[r2SCAN] orthorhombic SrAlO₄B [P2₁2₁2₁]: theoretical bandgap = 4.89 eV
[r2SCAN+U fit to orders] Mn3Ti3O8 [P21/c], transition: Néel: MFA antiferromagnetic transition temperature T_N by energy-mapping analysis = 148 K, paramagnetic Curie temperature θ_p by total-energy mapping of magnetic orders = -183 K, width of the magnon spectrum from mapping the energies of magnetic orders onto a spin model = 81 meV, magnon speed from a fit to the energies of magnetic configurations = 4.4 km s⁻¹